Formula, Space group, Functional, Remark, Calculated electronic band gap [eV]
Sr₃Ta₂Si₂N₈, "Pca2₁, #29", r2SCAN, -, 3.35
aluminum thiophosphate, "P4̄2c, #112", r²SCAN+rVV10, -, 2.93
CaBiAlTiO₆, "Pc, #7", r²SCANh, -, 3.48
TaO(AsO₄), "P4/n, #85", r2SCAN, -, 4.16
Sn₅Te₃SeS, "R3m, #160", r²SCAN+rVV10, without spin-orbit coupling, 0.08
BeAlTiO₄, "Pnma, #62", r²SCAN+U, -, 1.24
RbMn4O8, C2/m, HSE06, -, 0.00
Mg₆Sn₂NH, "Fm3̄m, #225", HSE06, -, 0.00
Ba2YbAl2O6, R-3m, HSE06, -, 0.86
LiAl₂NbN₄, "Pmn2₁, #31", HSE06, -, 4.23
PbZrO3, P21/c, HSE06, -, 3.87
RbTeO₃, "Fm3̄m, #225", HSE06, -, 0.51